crystal, theory, remark, enthalpy of mixing ΔH_mix with respect to pure Fm-3m iron and Fm-3m nickel [meV/atom]
L12 NiFe3, rSCAN, doubtful: it includes the strain energy of another functional's geometry, -258.9